{"formula": "cubic BN (boron nitride)", "sg": "F-43m", "case": "Ti at the B position, defect charge -1, spin quantum number 1, point symmetry close to -43m (T_d)", "xc": "DD-PBE0 on HSE06 geometries", "net spin on all the B atoms [electrons]": 0.18, "net spin on all the N atoms [electrons]": 0.25, "net spin on all the Ti atoms [electrons]": 1.57}
{"formula": "P on Si's site with added H near the interface of SiO2 on Si(001) (model 3)", "case": "7.7 Å into the Si from interface 1", "xc": "HSE", "remark": "one site in one model; the passivant doesn't stay bonded at the defect; its depth differs with its charge; this method missed its lab check", "transition level above valence band of Si (+2/0) [eV]": 0.27}
{"formula": "Si–Ge bond cleavage in SiH2(GeH3)-GeH3 (a cluster model of SiGe) by OH⁻ in aqueous solution", "case": "1 M etchant, 2 more waters treated explicitly, associative channel", "xc": "B3LYP-D4/C-PCM", "remark": "this method missed its lab check; ωB97M-V's barriers for Ge and SiGe are far above those from measured etch rates", "Gibbs energy rise at 25 °C (between the two points that set ωB97M-V's barrier) [kJ/mol]": 50.2}
{"formula": "hydrogen interstitial defect in amorphous In-Ga-Zn oxide of metal composition In:Ga:Zn = 10:1:1", "case": "N = 177 atoms, sample 4, E_F − E_CBM = 0, with respect to ½H2", "xc": "HSE", "remark": "a learned potential made the glass; the activation energy is too high, to judge by measurements", "lowest formation energy plus long-range migration barrier (charge +1) [eV]": -0.17}
{"formula": "clean wurtzite ZnO(10-10)", "case": "O atom (bonded to Mo, and to Zn of the surface) of intact adsorbed MoO2Cl2, surface coverage 0.75 nm⁻²", "xc": "r2SCAN ΔSCF on r2SCAN+rVV10 geometries", "remark": "its lab check passed, but had no case like this; partly dissociated, with a bond stretched by over 18%; at best metastable, as a reacted form is lower; less sure, as electrons probably drifted into a level that the hole pulls down", "core-level O 1s binding energy (from the vacuum level of the adsorbate-free surface, calibrated to one measured line) [eV]": 536.38, "core-level O 1s binding-energy shift (relative to the substrate's own line) [eV]": 0.91, "final-state (screening) part of the O 1s shift (relative to the substrate's own line) [eV]": -0.10}
{"formula": "sapphire (alumina)", "case": "C at the Al position neighboring Mg at the Al position, charge -1, C1 symmetry, local vibrational mode: the 2nd highest of 2", "xc": "r²SCAN", "remark": "its lab check passed, but had no case like this", "harmonic wavenumber [cm-1]": 1032, "harmonic wavenumber (¹³C in place of ¹²C at the defect's C) [cm-1]": 1005}
{"formula": "initially clean Mo(110) surface with H at a coverage of 7.2 × 10¹⁴ cm⁻²", "case": "recoil ejection of Mo from the surface, single MD trajectory, 8.211 eV outward normal recoil of Mo (10 Mo-Mo, 2 Mo-H surface bonds, depth 1.11 Å below the top atom), cell area 0.84 nm², 0 K", "xc": "r2SCAN molecular dynamics", "magnetic moment within the Mo's atomic spheres (at 139.39 fs) [μB]": 4.45, "magnetic moment within the Mo's atomic spheres (at 178.99 fs) [μB]": 4.52}
{"formula": "protonolysis reaction RhCl(CO)2 + CH3C(O)OH → Rh(CH3C(O)O)(CO)2 + HCl in the gas phase", "xc": "r2SCAN-D4//ωB97X-D3(BJ)", "remark": "the same calculation in ωB97M-V missed its lab check on transition metals' reaction enthalpies", "reaction enthalpy at 298 K [kJ/mol]": -44.9}
{"formula": "bare m-ZrO2(001) surface", "case": "ordered monolayer of the phosphonic acid C18H39O3P (R-PO(OH)2 → RPO3H* + H*, R = octadecyl, H* on a surface anion)", "xc": "r2SCAN+rVV10 on rev-vdW-DF2 geometries", "remark": "this kind of calculation missed its lab check; at one density or more, includes a rearrangement of the surface; at one density or more, protons moved, so the layer isn't quite the equation's product", "packing density with the lowest energy per molecule (out of 2.48 and 3.73) [molecules/nm²]": 2.48}
{"formula": "amorphous In-Ga-Zn oxide (In:Ga:Zn = 2:1:3)", "case": "O atom (bonded to 2 In and 2 Zn; 2.54 Å from the defect) at interstitial H (charge -1; as H on metal; nearest metals In at 1.9 Å, In at 2.5 Å, In at 2.5 Å, Zn at 2.5 Å and Ga at 2.7 Å)", "xc": "r²SCAN", "remark": "not checked against measurements; a learned potential made the glass; usually not the lowest form at this charge; without the cell's charged background, about 0.2 eV higher per unit of positive charge; with the core hole its sign may differ", "initial-state O 1s binding-energy shift (relative to its element's mean in the defect-free film) [eV]": -0.09, "initial-state O 1s binding-energy shift (relative to the same atom without the defect) [eV]": -0.46}
{"formula": "Si dangling bond (backed by two Si and one O) with Al in place of the Si near the interface of SiO2 on Si0.75Ge0.25(001) strained to Si", "case": "0.8 Å deep in Si0.75Ge0.25, measured from interface 2", "xc": "HISS", "remark": "one site in one model; shallow levels aren't counted", "stable charge across the gap of Si0.75Ge0.25 [e]": 0.00}
{"formula": "4H-silicon carbide", "case": "S at the C position neighboring vanadium at the Si position, charge-state-specific ground-state geometry", "xc": "r²SCAN", "remark": "not checked against measurements", "transition level above valence band (+2/+1) [eV]": 0.75, "pressure coefficient of the transition level's height above the valence band (+2/+1) [meV/GPa]": 8, "pressure coefficient of the transition level's depth below the conduction band (+2/+1) [meV/GPa]": -6}
{"formula": "Si(110) with all other surface sites terminated by H", "case": "reaction SnH3* + H* → SnH2* + H2(g) (elimination from an adsorbed fragment; the group's H leaves with the other site's H) at two bonded surface atoms (Si-SnH3 and Si-H), periodic cell with a 1.25 nm² cross section", "xc": "RPBE//r2SCAN+rVV10", "remark": "not checked against measurements", "activation barrier [eV]": 1.78}
{"formula": "zircon-type hafnium silicate", "case": "S_i migration, path: the lowest for long-range travel along one line, charge +2", "xc": "r²SCAN", "remark": "a rival form or path lies close; not checked against measurements", "migration barrier at a hydrostatic volume change of -1.5% [eV]": 1.611, "migration barrier at a hydrostatic volume change of +1.5% [eV]": 1.492, "migration barrier at -2% biaxial strain in the (001) plane [eV]": 1.921, "migration barrier at +2% biaxial strain in the (001) plane [eV]": 1.166, "migration barrier at -1% strain under uniaxial stress along [100] in the most favourable orientation [eV]": 1.679, "migration barrier at +1% strain under uniaxial stress along [100] in the most favourable orientation [eV]": 1.499}
{"formula": "hexagonal ZrB2 (zirconium diboride)", "sg": "P6/mmm", "case": "interstitial Nb atom", "xc": "PBEsol on r2SCAN geometries", "remark": "not checked against measurements; may not be converged with the cell's size; it pushes an atom of B off its site", "solution energy (against bulk Nb) [eV]": 13.36}
{"formula": "4H-SiC (P63mc) with Pb on 2.78% of the C sites (1.3×10²¹ cm⁻³)", "case": "periodic array of neutral dopants, site beside 4 Si (hexagonal), at the undoped r2SCAN lattice, site symmetry 3m, no spin-orbit coupling", "xc": "LAK on r2SCAN geometries", "remark": "not checked against measurements; another form is close in energy, and other methods may prefer it", "shift of the valence band edge on doping (aligned at the host's cores) [eV]": -0.208, "spectral weight kept by the valence band edge [%]": 79, "share of the valence band edge on Pb [%]": 1.1, "shift of the conduction band edge on doping (aligned at the host's cores) [eV]": -0.113, "spectral weight kept by the conduction band edge [%]": 88, "share of the conduction band edge on Pb [%]": 5.5}